GaNi2Co (P4/mmm) (-2% uniaxial strain along [001]) was studied in r²SCAN+rVV10, where its calculated band gap equals 0.00 eV.

Within HSE, GaZnPdSr (Cm) is found to have a calculated band gap of 0.00 eV.

BeLi2Si (F-43m) was studied in B3PW91, where its calculated band gap equals 1.25 eV.

TiSi3C4 (P-4m2) (at 16 GPa) was studied in HSE, where its calculated band gap equals 1.84 eV.

NbPd2Al (P4/mmm) was studied in HISS, where its calculated band gap equals 0.00 eV.

Within OFR2, MoTeS4 (P2/m) (+1% biaxial strain in the (100) plane) is found to have a calculated band gap of 0.00 eV.

Within HSE, CuNa2SiS2Se2 (Fmm2) is found to have a calculated band gap of 0.00 eV.

Within HSE, wurtzite CdSe (P6_3mc) (+2% uniaxial strain along [1-100]) is found to have a calculated band gap of 1.51 eV. When unstrained CdSe (P63mc) is measured, the band gap is 1.74 eV (300 K).